First-principles data

With HSE06-D3(BJ)//r2SCAN+rVV10 with a CCSD(T) cluster correction, we obtain for the etch step (*O)SiF3 + HF(g) + NH3(g) → *OH + NH3(g) + SiF4(g) (HF breaking the last Si-O back bond, with NH3 as the proton's relay; once the site has reacted with 2 HF) on amorphous SiO2 with a surface concentration of 1.4 free –OH sites/nm² (initial coordination shell of the reacting Si: 3 F at 1.56, 1.57 and 1.58 Å plus 1 O at 1.59 Å, scissile bond 1.59 Å, supercell area 1.45 nm²) (remark: not checked against measurements; one patch of a glass that a learned potential made; one site of one small amorphous model; the surface is metastable, as it has a lower form) an E_coads (both molecules before reaction, negative when bound) of -1.29 eV and a reaction energy from separated reactants to separated products of 0.09 eV.